Calculated properties

Q: What does hybrid DFT (HSE06) give for an indium-on-germanium substitution in TaNb2Ge2 [P4/mbm, no. 127] (site fraction 1/12)?
A: The substitution energy is 1.71 eV.

Q: What does DFT-LDA give for LaB2C [R-3m, no. 166] (remark: doubtful: it includes the strain energy of another functional's geometry)?
A: The formation energy is -0.45 eV/atom.

Q: What does hybrid DFT (HSE06) give for the (100) surface of Cs2UO4 [I4/mmm] (10.9 Å film)?
A: The mean distance to the nearest neighbour is 2.311 Å, the distance between the film's outermost nuclei is 8.935 Å and the shortest distance between two atoms is 1.843 Å.

Q: What does vdW-DF-cx give for a neutral vacancy on the copper sublattice (site 2 of 3) in RuCu3Al4 [P4/mmm, no. 123] (supercell size: 32 atoms, reference: pure elements) (remark: doubtful: it includes the strain energy of another functional's geometry)?
A: The formation energy is 0.41 eV.